Computed values

Within Boltzmann equation in PET-MAD, on a structure that the potential relaxed and DFT didn't, with Hg's mass set to 112.4, tetragonal ordered Mg0.25Hg0.5Cd0.25Te (I-42m) (temperature: 300, mass of: Hg, mass: 112.4) is found to have a direction-averaged lattice thermal conductivity κ_lat at room temperature from the phonon BTE with a machine learning potential and one element's atomic mass altered of 1.82 W/m·K, a directionally averaged lattice thermal conductivity of the isotopically pure crystal at room temperature from the Boltzmann transport equation using a machine-learned interatomic potential, with a modified mass for one element of 1.84 W/m·K, a phonon ⟨Γ/ω⟩ at room temperature (MLIP, BTE, modified mass for one element) of 3.54 %, a proportion of lattice thermal conductivity due to intermode tunnelling at room temperature (Boltzmann transport, ML interatomic potential, modified mass for one element) of 4.89 %, a four-phonon scattering fraction for heat-carrying phonons at room temperature (BTE, MLIP, one element's mass changed) of 30.6 % and a mean free path above which phonons carry half of the heat at room temperature (Boltzmann transport equation, machine-learned potential, altered mass for one element) of 103.4 nm.
Within Boltzmann equation in PET-OMat, on a structure that the potential relaxed and DFT didn't, with Li's mass set to 63.5, LiMnVO4 (Cmcm) (temperature: 300, grain: 50, mass of: Li, mass: 63.5) is found to have a direction-averaged lattice thermal conductivity κ_lat at room temperature from the phonon BTE with a machine learning potential and one element's atomic mass altered of 2.74 W/m·K, a largest eigenvalue of the κl tensor at room temperature (Peierls–Boltzmann equation, machine-learned force field, mass of one species rescaled) of 3.23 W/m·K, a lowest directional κL at room temperature from the phonon Boltzmann transport equation using a machine-learning interatomic potential, with one element's mass modified of 2.05 W/m·K, a lattice thermal conductivity anisotropy ratio κ_max/κ_min at room temperature (BTE, machine-learned potential, one element's mass changed) of 1.58, a directionally averaged lattice thermal conductivity of the isotopically pure crystal at room temperature from the Boltzmann transport equation using a machine-learned interatomic potential, with a modified mass for one element of 2.78 W/m·K and a phonon ⟨Γ/ω⟩ at room temperature (MLIP, BTE, modified mass for one element) of 5.20 %.
Within Boltzmann equation in PET-MAD, on a structure that the potential relaxed and DFT didn't, with La's mass set to 175, La2Sn2O7 (Fd-3m) (temperature: 300, mass of: La, mass: 175.0) is found to have a direction-averaged lattice thermal conductivity κ_lat at room temperature from the phonon BTE with a machine learning potential and one element's atomic mass altered of 5.31 W/m·K, a largest eigenvalue of the κl tensor at room temperature (Peierls–Boltzmann equation, machine-learned force field, mass of one species rescaled) of 5.31 W/m·K, a lowest directional κL at room temperature from the phonon Boltzmann transport equation using a machine-learning interatomic potential, with one element's mass modified of 5.31 W/m·K, a lattice thermal conductivity anisotropy ratio κ_max/κ_min at room temperature (BTE, machine-learned potential, one element's mass changed) of 1.00, a directionally averaged lattice thermal conductivity of the isotopically pure crystal at room temperature from the Boltzmann transport equation using a machine-learned interatomic potential, with a modified mass for one element of 5.33 W/m·K and a phonon ⟨Γ/ω⟩ at room temperature (MLIP, BTE, modified mass for one element) of 2.00 %.
stannite CdCu2SiTe4 (I-42m) (temperature: 300, mass of: Cd, mass: 200.6) was studied in Boltzmann equation in PET-MAD, on a structure that the potential relaxed and DFT didn't, with Cd's mass set to 200.6, where its direction-averaged lattice thermal conductivity κ_lat at room temperature from the phonon BTE with a machine learning potential and one element's atomic mass altered equals 4.00 W/m·K, its largest eigenvalue of the κl tensor at room temperature (Peierls–Boltzmann equation, machine-learned force field, mass of one species rescaled) equals 4.11 W/m·K, its lowest directional κL at room temperature from the phonon Boltzmann transport equation using a machine-learning interatomic potential, with one element's mass modified equals 3.76 W/m·K, its lattice thermal conductivity anisotropy ratio κ_max/κ_min at room temperature (BTE, machine-learned potential, one element's mass changed) equals 1.09, its directionally averaged lattice thermal conductivity of the isotopically pure crystal at room temperature from the Boltzmann transport equation using a machine-learned interatomic potential, with a modified mass for one element equals 4.07 W/m·K and its phonon ⟨Γ/ω⟩ at room temperature (MLIP, BTE, modified mass for one element) equals 1.47 %.